Computed values

- C12H14Cl4N2O2U (space group P-1, #2): r2SCAN+rVV10 second-order elastic constant C44 9.8 GPa, second-order elastic constant C55 12.0 GPa, second-order elastic constant C66 9.3 GPa, second-order elastic constant C14 -7.2 GPa, second-order elastic constant C15 -9.6 GPa, second-order elastic constant C16 9.7 GPa